First-principles data

| crystal | symmetry | method | lattice thermal conductivity at 300 K by Slack's formula [W/(m K)] |
|---|---|---|---|
| Sr2TeBr2 | #164 | Slack's formula on r²SCAN+rVV10's elastic constants | 1.2 |